PBE0-D3(BJ)/SMD//B3LYP-D4 gives the aqueous cleavage of the Si-N bond of Si(SiH3)2(NH2)-NHSiH3 (a cluster model of silicon-rich nitride) by water (associative route in pure H₂O, 3 explicit waters in addition to the reactants) (remark: this method missed its lab check; the change with temperature is unreliable; ωB97M-V's Si-N barriers are far below those from measured etch rates) a log10 of the Eyring rate per bond in s⁻¹ (80 °C, in pure water) of 1.0 and a log10 of the Eyring rate per bond in s⁻¹ (160 °C, in pure water) of 1.5.